{"formula": "water molecule added to amorphous gallium–zinc oxide (Ga:Zn = 1:2), either intact or as two hydroxyl groups", "case": "at a site beside a void where it rests at charge 0 as two hydroxyls, with O bonded to Zn at 1.98 Å, Zn at 2.00 Å, Zn at 2.11 Å, and O bonded to Zn at 1.89 Å, Zn at 1.94 Å, Zn at 2.22 Å", "xc": "DD-PBE0", "remark": "a learned potential made the glass; not checked against measurements, and a related check on crystals missed; one site in one model", "dissociation energy ΔE_diss (intact molecule → two hydroxyls) [eV]": -0.76}